{"compound": "Re2SSeTe2", "space_group": "P-1", "system": "sheet, 1 layer", "method": "mBEEF", "remark": "doubtful: it includes the strain energy of another functional's geometry", "formation energy [eV per atom]": -0.26}